We ran GGA-PBEsol on Cd substituting for Ag in Ag2Zn7 (P-31m) (1 in 6) and found that its substitution energy is 0.44 eV.

When Ga substituting for Pt (next to 6 Se) in Pt4S4Se3Te (P3m1) (1 in 12) is calculated with SevenNet-0 (machine-learned potential) (remark: doubtful: it includes the strain energy of another functional's geometry), the substitution energy is 0.19 eV.